DFT results

- cubic ordered Cd0.75Hg0.25Te [P-43m]: DFT (LDA) K_0 47 GPa
- tetragonal Ge2 Lu1 Ni2(100) [I4/mmm], 4.0 Å thick: DFT (PBE) work function Φ 4.45 eV